Calculated properties

With r2SCAN+rVV10 with HSE06 band edges, we obtain for a ZnO(10-10)/CaMg2N2(10-11) stack a valence offset (film less substrate) of -1.49 eV and a conduction offset (film less substrate) of -2.27 eV.

Calculations on Fm-3m Pt(110) on C2/m Ti8Se3(001) with r2SCAN+rVV10 yield a work of separation of 4.78 J/m², a shortest distance across of 2.36 Å and a contact potential of 1.70 eV.